{"compound": "AlS", "space_group": "R3m", "method": "HSE06+D3", "ΔH_f [eV atom⁻¹]": -0.97}